Calculated properties

hydroxylated monoclinic ZrO2(-111), with 4.5 bridging OH per nm², F atom (bonded to Cl; accepting an H bond from O) of intact adsorbed ClF3, coverage 0.75 per nm² | PBEsol ΔSCF on r2SCAN+rVV10 geometries (remark: its lab check passed, but had no case like this; at best metastable, as a reacted form is lower; less sure, as electrons probably drifted into a level that the hole pulls down) | binding energy Eb of the fluorine 1s level with respect to the vacuum level of the surface without adsorbates (calibrated to one measured line) 689.84 eV
HfO2/SiO2 on Si0.75Ge0.25(001) strained to Si, added F atom (bonded to 1 Si at 1.68 Å; 1.1 Å into the amorphous SiO2 from the Si0.75Ge0.25/SiO2 interface at the channel's upper face) at an O vacancy with added F (charge -1; 0.6 Å into the amorphous SiO2 from the Si0.75Ge0.25/SiO2 interface at the channel's upper face) in a stack | PBEsol ΔSCF on HSE06 geometries (remark: atoms' shifts narrowly missed their lab check; one small model of the interface; the alloy is an ordered stand-in) | F 1s line position on the binding-energy scale (Si₀.₇₅Ge₀.₂₅ VBM at zero, calibrated to one measured line) 684.26 eV
fluorinated α-Al₂O₃(1-102) (terminal F 8.2 per nm², bridging F 8.2 per nm²), surface F atom (bonded to Al, and to Hf of the adsorbate; 0.1 Å below the adsorbate-free surface's top heavy atom; F-Al 1.75 Å, F-adsorbate Hf 2.12 Å) beside reacted HfCl4 (split into Cl3Hf (on F) and Cl (on Al)), coverage 0.82 per nm² | r2SCAN ΔSCF on r2SCAN+rVV10 geometries (remark: its lab check passed, but had no case like this; the surface is metastable, as it has a lower form; other products may be lower) | binding energy Eb of the fluorine 1s level with respect to the vacuum level of the surface without adsorbates (calibrated to one measured line) 695.90 eV
bare monoclinic HfO2(-111), F atom (bonded to Cl, and to Hf of the surface; F-Cl 1.85 Å, F-surface Hf 2.29 Å) of intact adsorbed ClF3, coverage 0.76 per nm² | r2SCAN ΔSCF on r2SCAN+rVV10 geometries (remark: its lab check passed, but had no case like this; at best metastable, as a reacted form is lower; less sure, as electrons probably drifted into a level that the hole pulls down) | binding energy Eb of the fluorine 1s level with respect to the vacuum level of the surface without adsorbates (calibrated to one measured line) 690.32 eV
OH/H-terminated Si₀.₅Ge₀.₅(100) (OH on Si and H on Ge of each dimer, alternating sides along the row), F atom (in F4S, which has no bond to the surface; bonded to S; accepting an H bond from O; one of 2 alike) of reacted SF6 (split into F4S (with no bond to the surface) and 2 × F (on Si)), coverage 0.82 per nm² | HSE06 ΔSCF on r2SCAN+rVV10 geometries (remark: its lab check passed, but had no case like this; one random arrangement of the alloy; other products may be lower; less sure, as electrons probably drifted into a level that the hole pulls down) | binding energy Eb of the fluorine 1s level with respect to the vacuum level of the surface without adsorbates (calibrated to one measured line) 689.95 eV
bare Cu(111), F atom (bonded to Nb; F-Nb 1.84 Å) of intact adsorbed NbF5, coverage 1.14 per nm² | r2SCAN ΔSCF on r2SCAN+rVV10 geometries (remark: its lab check passed, but had no case like this; a charge-transfer final state, so the main line may lie higher) | BE(F 1s) relative to the Fermi edge with single-line experimental calibration 685.45 eV
HfO2 on Ge(001), added F atom (bonded to 1 Ge at 1.78 Å; 0.9 Å into the amorphous HfO2 from the interface) at a Ge dangling bond (backed by three Ge) with added F (charge 0; 0.1 Å into the amorphous HfO2 from the interface) in a stack | r2SCAN ΔSCF on HSE06 geometries (remark: atoms' shifts narrowly missed their lab check; one small model of the interface; includes a wider rearrangement of the stack; atoms move off their sites) | Ge-VBM-referenced F 1s binding energy Eb with single-line calibration to experiment 683.51 eV
amorphous Al2O3 between TaN(001) electrodes with 4.8 more O per nm², added F atom (bonded to 1 Al at 1.71 Å and 1 Ta at 2.18 Å with an angle of 141°; 2.0 Å into the amorphous Al2O3 from the electrode's outer plane) at interstitial F (2.0 Å into the amorphous Al2O3 from the electrode's outer plane) in a stack | PBEsol ΔSCF on r2SCAN geometries (remark: atoms' shifts narrowly missed their lab check; one small model of the interface; the stack has a lower, rebuilt form; the oxide's binding energies are probably too high) | F 1s XPS peak position in binding energy (EF = 0, calibrated to one measured peak) 686.23 eV
amorphous Si₃N₄ slab with 4.3 F/nm² and 4.3 NH/nm² on its surface, F atom (in F5W; bonded to W; one of 5 alike) of reacted WF6 (split into F5W (on N) and F (on Si)), coverage 0.86 per nm² | r2SCAN ΔSCF on r2SCAN+rVV10 geometries (remark: its lab check passed, but had no case like this; one small patch, and a learned potential made the glass; the surface is metastable, as it has a lower form; other products may be lower; less sure, as electrons probably drifted into a level that the hole pulls down) | binding energy Eb of the fluorine 1s level with respect to the vacuum level of the surface without adsorbates (calibrated to one measured line) 690.70 eV
fully H-covered Si(111) (one terminal H per top Si), F atom (bonded to Ta; F-Ta 1.88 Å; one of 4 alike) of intact adsorbed TaF5, coverage 0.87 per nm² | HSE06 ΔSCF on r2SCAN+rVV10 geometries (remark: its lab check passed, but had no case like this) | binding energy Eb of the fluorine 1s level with respect to the vacuum level of the surface without adsorbates (calibrated to one measured line) 690.51 eV
(101) surface of α-cristobalite SiO₂ with a single-silanol density of 4.9 nm⁻², F atom (in CH3F4W; bonded to W; accepting an H bond from O; one of 4 alike) of the adsorbed product of the step O-WF5* + AlMe3 → O-WMeF4* + AlMe2F (earlier: WF6 binds at O-H and loses F as HF), coverage 0.61 per nm² | HSE06 ΔSCF on r2SCAN+rVV10 geometries (remark: its lab check passed, but had no case like this; the product may have lower forms) | binding energy Eb of the fluorine 1s level with respect to the vacuum level of the surface without adsorbates (calibrated to one measured line) 691.27 eV
TiN(111)/o-Hf₀.₅Zr₀.₅O₂/TiN(111) heterostructure with extra O at an areal density of 5.6 nm⁻², added F atom (bonded to 3 Hf at 2.14 to 2.65 Å and 1 Ti at 2.56 Å; 2.4 Å into the orthorhombic Hf0.5Zr0.5O2 from the electrode's outer plane that the polarization points towards) at interstitial F (2.4 Å into the orthorhombic Hf0.5Zr0.5O2 from the electrode's outer plane that the polarization points towards) in a stack | LAK ΔSCF on r2SCAN geometries (remark: atoms' shifts narrowly missed their lab check; one small model of the interface; the oxide has a head-to-head domain wall; the oxide's binding energies are probably too high) | F 1s XPS peak position in binding energy (EF = 0, calibrated to one measured peak) 686.17 eV
4H-SiC(0001) with a monolayer of OH (one on each top Si site), F atom (in F5W; bonded to W; accepting an H bond from O; one of 4 alike) of the adsorbed product of the step O-H* + WF6 → O-WF5* + HF, coverage 1.02 per nm² | HSE06 ΔSCF on r2SCAN+rVV10 geometries (remark: its lab check passed, but had no case like this; an idealized termination; the product may have lower forms; less sure, as electrons probably drifted into a level that the hole pulls down) | binding energy Eb of the fluorine 1s level with respect to the vacuum level of the surface without adsorbates (calibrated to one measured line) 690.92 eV
pristine GaN(10-10), F atom (bonded to C; F-C 1.37 Å; one of 4 alike) of intact adsorbed hexafluorobutadiene, coverage 1.01 per nm² | r2SCAN ΔSCF on r2SCAN+rVV10 geometries (remark: its lab check passed, but had no case like this) | binding energy Eb of the fluorine 1s level with respect to the vacuum level of the surface without adsorbates (calibrated to one measured line) 691.16 eV
bare rutile SnO2(110), F atom (bonded to Sn of the surface) of reacted MoF6 (split into F5Mo (on O and Sn) and F (on Sn)), coverage 0.78 per nm² | r2SCAN ΔSCF on r2SCAN+rVV10 geometries (remark: its lab check passed, but had no case like this; other products may be lower) | binding energy Eb of the fluorine 1s level with respect to the vacuum level of the surface without adsorbates (calibrated to one measured line) 689.74 eV
OH-terminated β-Ga₂O₃(010) with 5.8 terminal and 5.8 bridging hydroxyls per nm², F atom (in F5W; bonded to W; accepting an H bond from O; one of 4 alike) of the adsorbed product of the step O-H* + WF6 → O-WF5* + HF, coverage 0.73 per nm² | HSE06 ΔSCF on r2SCAN+rVV10 geometries (remark: its lab check passed, but had no case like this; the product may have lower forms) | binding energy Eb of the fluorine 1s level with respect to the vacuum level of the surface without adsorbates (calibrated to one measured line) 691.08 eV